First-principles data

CdMgAl3GaO8 (space group R3m) by r²SCAN+D3(BJ) (remark: doubtful: it includes the strain energy of another functional's geometry) => energy of mixing from CdMgGa4O8 and CdMgAl4O8 in the F-43m structure 3.696 meV/atom